DFT-LDA predicts that t-phase HfO2 (P42/nmc) doped with 6.25% Al (cation-site basis) and 3.12% H (anion-site basis) (zero external stress, random alloy modelled by one Hf30Al2O62H2 SQS) (remark: not checked against measurements) has a theoretical band gap (counting any defect levels) of 4.23 eV.